Computed values

When interstitial Y in amorphous TiSi (relaxed from the largest voids, mean over sites) is calculated with DFT-r2SCAN (remark: a learned potential made the glass), the q_Bader(Y) at the energy minimum is 1.45 e, the volume assigned to yttrium at rest by Bader partitioning of the charge density is 14.5 Å^3, the magnetic moment of Y at rest is 0 μB and the first-neighbour distance of the Y atom at its local energy minimum is 2.76 angstrom.